Within r²SCAN, tetragonal V5Mo4Ni intermetallic (P4/mmm, No. 123) is found to have an interband ε2 (3 eV) of 24 and an interband ε2 (5 eV) of 15.

Ti6Ir5Cu (Immm) was studied in r²SCAN, where its interband ε2 (0.5 eV) equals 44, its interband ε2 (0.75 eV) equals 31, its interband ε2 (1 eV) equals 29, its interband ε2 (1.25 eV) equals 30, its interband ε2 (1.5 eV) equals 28 and its interband ε2 (2 eV) equals 20.

tetragonal Sr2Ni3PdSn4 intermetallic (P-4m2, No. 115) was studied in r²SCAN, where its interband ε2 (3 eV) equals 7.6 and its interband ε2 (5 eV) equals 6.0.

trigonal zirconium oxide (Zr2O) (P312, No. 149) was studied in r²SCAN, where its interband ε2 (0.5 eV) equals 33, its interband ε2 (0.75 eV) equals 28, its interband ε2 (1 eV) equals 29, its interband ε2 (1.25 eV) equals 31, its interband ε2 (1.5 eV) equals 23 and its interband ε2 (2 eV) equals 22.